Compound	Space group	System	Theory	Remark	Result
an adatom of O on free-standing monolayer 1T-ZrS2	-	-	HSE06	the same atoms are lower as another defect; a charge is only barely stable; such values missed their lab check	charge-state transition level (0/+) referenced to the VBM 0.22 eV; charge-state transition level (0/+) under the CBM 1.84 eV; (+1/0) charge transition level relative to the vacuum level -6.89 eV
adatom of Ni on free-standing puckered monolayer SnSe	-	-	rev-vdW-DF2	the same atoms are lower as another defect; an unsure charge correction; such values missed their lab check	charge-state transition level (+/2+) referenced to the VBM -0.14 eV; charge-state transition level (+/2+) under the CBM 1.15 eV; (+2/+1) charge transition level relative to the vacuum level -4.68 eV
bromellite (beryllium oxide)	-	F on the O site, N↑ − N↓ equivalent to 0 μB at q = +1 and 1 μB at q = 0	r2SCAN	one charge is never the lowest (negative U); this method missed its lab check	charge-state transition level (0/+) referenced to the VBM 7.43 eV; charge-state transition level (0/+) under the CBM 1.12 eV
α-quartz GeO2	P3121	B on Ge's site, net spin 2 μB at charge +1 and 1 μB at charge 0, in a metastable form at charge +1	HSE06	the same atoms are lower as another defect	charge-state transition level (0/+) referenced to the VBM 0.31 eV; charge-state transition level (0/+) under the CBM 5.27 eV
InAl3As4	P-43m	Pd on In's site, an ordered alloy	HSE06	less sure for a partly filled d or f shell; a charge may not be stable	charge-state transition level (3-/2-) referenced to the VBM 2.11 eV; charge-state transition level (3-/2-) under the CBM 0.04 eV
HfZrO₄ (HZO)	Pc	F on the O site paired with H at an interstitial site, at an O site coordinated by 1 Hf and 2 Zr (mean distance 2.11 Å), magnetic moment 1 μB in charge state -1 and 0 μB in charge state -2	HISS	one charge is never the lowest (negative U); this method missed its lab check	charge-state transition level (2-/-) referenced to the VBM 5.83 eV; charge-state transition level (2-/-) under the CBM 0.67 eV
m-hafnium oxide	-	Ba on the Hf site paired with F on the O site, O site type: 3 × Hf at mean 2.08 Å, spin polarization 1 μB at q = +2 and 0 μB at q = +1	HISS	the host itself traps this carrier about as well; this method missed its lab check	charge-state transition level (+/2+) referenced to the VBM 1.01 eV; charge-state transition level (+/2+) under the CBM 5.57 eV
zinc-blende ZnS	F-43m	interstitial F	HSE06	a lower state may be missing; the host's gap may be too narrow; this method missed its lab check	charge-state transition level (-/+) referenced to the VBM 0.61 eV; charge-state transition level (-/+) under the CBM 2.77 eV
tetragonal barium titanate	-	Rh on the Ba site	G₀W₀@r2SCAN + r2SCAN relaxation energies	the perfect host is probably unstable at 0 K; less sure for a partly filled d or f shell; the host's gap is unsure; not converged with the cell's size; not checked against measurements	charge-state transition level (2+/3+) referenced to the VBM 0.36 eV; charge-state transition level (0/+) referenced to the VBM 2.10 eV
zinc-blende gallium arsenide	F4̄3m	Na on the Ga site, N↑ − N↓ equivalent to 1 μB at q = -1 and 0 μB at q = -2	HSE06	-	charge-state transition level (2-/-) referenced to the VBM 0.52 eV; charge-state transition level (2-/-) under the CBM 0.83 eV
Al7 B1 N8	Cm	Pt on the B site, chemically ordered alloy	DD-RSH-CAM	spin-orbit coupling matters here, and is left out; less sure for a partly filled d or f shell	charge-state transition level (2-/-) referenced to the VBM 3.53 eV; charge-state transition level (2-/-) under the CBM 2.36 eV; charge-state transition level (3-/2-) referenced to the VBM 4.55 eV; charge-state transition level (3-/2-) under the CBM 1.34 eV
bixbyite scandium oxide	-	Al on the Sc site paired with Zr on the Sc site, ground-state structure at each charge state q	r2SCAN	its two charges lie on unlike sites or axes; not checked against measurements	charge-state transition level (0/+) referenced to the VBM 4.25 eV; pressure coefficient of ε(+1/0) − EV 9 meV/GPa; pressure coefficient of EC − ε(+1/0) -1 meV/GPa
4H-silicon carbide	P6₃mc	Si antisite on the C site paired with a C monovacancy, C(k) and C(k) sites, total magnetization 1 μ_B (q = -1) and 0 μ_B (q = -2)	HSE06	the same atoms are lower as another defect; it has rearranged away from the named sites	charge-state transition level (2-/-) referenced to the VBM 2.87 eV; charge-state transition level (2-/-) under the CBM 0.27 eV
monoclinic zirconia	-	Au on the Zr site, total magnetic moment 1 μB for q = -2 and 0 μB for q = -3, metastable configuration at q = -3	HSE06	-	charge-state transition level (3-/2-) referenced to the VBM 3.64 eV; charge-state transition level (3-/2-) under the CBM 1.65 eV
rutile tin dioxide	P4₂/mnm	Ta on the Sn site paired with Zn on the Sn site, ground-state structure at each charge state q	HSE06	not checked against measurements	charge-state transition level (-/0) referenced to the VBM 0.90 eV; pressure coefficient of ε(0/-1) − EV -3 meV/GPa; pressure coefficient of EC − ε(0/-1) 58 meV/GPa
alpha-aluminum fluoride	R3̄c	vanadium on the Al site	HSE06	less sure for a partly filled d or f shell; the host's gap may be too narrow; this method missed its lab check	charge-state transition level (0/+) referenced to the VBM 3.46 eV; charge-state transition level (0/+) under the CBM 7.08 eV; charge-state transition level (-/0) referenced to the VBM 7.30 eV; charge-state transition level (-/0) under the CBM 3.24 eV